formula	case	method	remark	ΔE_TS (vs. separated reactants) [eV]	activation barrier relative to the adsorbed state [eV]	adsorbed-product state energy with respect to the isolated reactants [eV]	E(separated products) − E(separated reactants) [eV]
methylated amorphous SiO2 (a model of SiOCH), with 2.8 Si-CH3 and 1.4 OH per nm²	reaction O-[C4H12NSi]* + Hf(NMe2)4 → O-Hf(NMe2)3* + [C4H12NSi]NMe2 (Hf(NMe2)4 = tetrakis(dimethylamido)hafnium) at a full inhibitor layer of bis(dimethylamino)dimethylsilane (bound by SiMe2(NMe2)2 + H* → SiC4H12N* + C2H7N; 0.7 per nm²), 1.45 nm² cell	r2SCAN+rVV10	not checked against measurements; one patch of a glass that a learned potential made; the slab may have a lower form	1.22	2.03	-0.76	-0.47